monoclinic hafnium oxide (P21/c), In-H pair (In(Hf)–H(i)), in its lowest form at each charge / HSE06 (remark: the pair may not be bound; it may have changed its form; not checked against measurements) / transition level above the valence band top at -2% biaxial strain in the (001) plane (0/-2): 4.431 eV